DFT results

With r2SCAN+rVV10, we obtain for monoclinic Bi5Se5S2 [C2/m] a modulus of rigidity of 15 GPa and an E of 40 GPa.
With r²SCAN, we obtain for trigonal GdZrNi2As2 [P-3m1] a modulus of rigidity of 68 GPa and an E of 175 GPa.
Calculations on triclinic Ba8Sr7TcO2(O2)15 [P1] with r²SCAN yield a modulus of rigidity of 26 GPa and an E of 69 GPa.
With r²SCAN, we obtain for tetragonal ZnSiBi2 [I-42d] a modulus of rigidity of 25 GPa and an E of 64 GPa.
Calculations on rhombohedral Sr7ZrSi6O21 [R-3] with r²SCAN yield a modulus of rigidity of 43 GPa and an E of 111 GPa.
Calculations on rhombohedral CsSbTe2 [R-3m] with r2SCAN+rVV10 yield a modulus of rigidity of 17 GPa and an E of 42 GPa.
Calculations on orthorhombic Y4Se3 [Cmmm] with r²SCAN yield a modulus of rigidity of 38 GPa and an E of 96 GPa.
With r²SCAN, we obtain for tetragonal MgRuGe [P4/nmm] a modulus of rigidity of 54 GPa and an E of 137 GPa.
Calculations on tetragonal Ti2TaTl [P4/mmm] with r²SCAN yield a modulus of rigidity of 56 GPa and an E of 144 GPa.
Calculations on trigonal Ti2V4O9 [P-3c1] with r2SCAN+U+rVV10 yield a modulus of rigidity of 96 GPa and an E of 251 GPa.
With r²SCAN, we obtain for tetragonal LiMg2Ag2 [I4/mmm] a modulus of rigidity of 22 GPa and an E of 58 GPa.
With PBEsol, we obtain for beta-NaFeO2-type zinc germanium nitride a modulus of rigidity of 98 GPa and an E of 249 GPa.
Calculations on trigonal Cs3Fe2Cl9 [P-3m1] with r2SCAN+U+rVV10 yield a modulus of rigidity of 13 GPa and an E of 32 GPa.
Calculations on scheelite strontium tungstate with r²SCAN yield a modulus of rigidity of 35 GPa and an E of 92 GPa.
With r²SCAN, we obtain for tetragonal Zr2Co [I4/mcm] a modulus of rigidity of 29 GPa and an E of 81 GPa.
With r²SCAN, we obtain for orthorhombic Ca3Ga3Al [Imm2] a modulus of rigidity of 26 GPa and an E of 63 GPa.
Calculations on triclinic Na4Ge2Te5 [P-1] with r²SCAN yield a modulus of rigidity of 11 GPa and an E of 26 GPa.
Calculations on SrRhBi [Pnma] with r²SCAN yield a modulus of rigidity of 27 GPa and an E of 73 GPa.
Calculations on hexagonal Ti3Se4 [P6_3/m] with r2SCAN+rVV10 yield a modulus of rigidity of 47 GPa and an E of 113 GPa.
Calculations on orthorhombic MnNiP2 [Pmc2_1] (spin polarization neglected) with r²SCAN yield a modulus of rigidity of 109 GPa and an E of 274 GPa.
Calculations on monoclinic TiTa2Se4 [C2/m] with r2SCAN+rVV10 yield a modulus of rigidity of 57 GPa and an E of 143 GPa.
With r2SCAN+rVV10, we obtain for sulvanite-type Cu3VTe4 [P-43m] a modulus of rigidity of 22 GPa and an E of 56 GPa.
With r2SCAN+U, we obtain for monoclinic NiGeO2 [P2_1/c] a modulus of rigidity of 22 GPa and an E of 53 GPa.
Calculations on tetragonal pentatantalum trisilicide with r²SCAN yield a modulus of rigidity of 124 GPa and an E of 315 GPa.
Calculations on monoclinic Ti2TaSe4 [C2/m] with r²SCAN yield a modulus of rigidity of 49 GPa and an E of 123 GPa.
Calculations on orthorhombic ErCoGa [Pnma] with r2SCAN+rVV10 yield a modulus of rigidity of 49 GPa and an E of 124 GPa.
With r2SCAN+rVV10, we obtain for cubic ordered BaZr0.75Ti0.25O3 [Im-3m] a modulus of rigidity of 103 GPa and an E of 256 GPa.
With r2SCAN+rVV10, we obtain for cubic CuSn4S8 [F-43m] a modulus of rigidity of 27 GPa and an E of 70 GPa.
With r²SCAN, we obtain for Ti2Ta3B6 [Amm2] a modulus of rigidity of 230 GPa and an E of 540 GPa.
Calculations on monoclinic Ca3NCl3 [P2_1/m] with r²SCAN yield a modulus of rigidity of 24 GPa and an E of 60 GPa.
Calculations on monoclinic CoNiSb6 [C2/m] with r2SCAN+rVV10 yield a modulus of rigidity of 52 GPa and an E of 130 GPa.
Calculations on hexagonal Co3H [P6_3/mmc] with r²SCAN yield a modulus of rigidity of 117 GPa and an E of 299 GPa.